Computed values

With r²SCAN, we obtain for ThRhSn [P-62m] a V/N of 23 Å^3/atom.
With r²SCAN, we obtain for AlCo6Fe5 [Immm] a V/N of 11 Å^3/atom.